Calculated properties

Within HSE06, tetragonal LiZnCdGaSe4 [I-4] is found to have an E_f of -0.93 eV/atom.

Within HSE06, tetragonal Mg2Sc2Ir4B [I4/mmm] (remark: doubtful: it includes the strain energy of another functional's geometry) is found to have an E_f of -0.81 eV/atom.

Fe2PdMn5Co [Cm] was studied in GGA-PBEsol (remark: doubtful), where its E_f equals 0.03 eV/atom.

monoclinic CdHg6SeTe4S2 [Cm] was studied in HSE06, where its E_f equals -0.32 eV/atom.